{"compound": "Ni10As2Te3Se", "space_group": "Amm2, #38", "method": "SevenNet-l3i5 (machine-learned potential)", "remark": "doubtful: it includes the strain energy of another functional's geometry", "ΔE_mix vs. I4/mmm Ni5AsTe2 and I4/mmm Ni5AsSe2 [meV atom⁻¹]": -2.765}